Formula	Space group	Method	Remark	Magnetic moment [μB per atom]
HgAg2GeS4	Pna21	DFT-r2SCAN	-	0.00
CrNiNa2F7	Imma	r²SCAN+U	the magnetic order is undecided	0.09
W2Ta8Ti	C2/m	DFT-PBEsol	-	0.00
GeSi2S6	I-42d	r²SCAN+rVV10	-	0.00
Si6O11(C4H10N2)(OH)2	C2/c	DFT-HSE06	-	0.00
Ga2ZnSiSb4	I-42m	r²SCAN+rVV10	-	0.00
Hf2C	Fd-3m	DFT-r2SCAN	-	0.00
TlPdTb	P-62m	BEEF-vdW	4f moments left out	0.00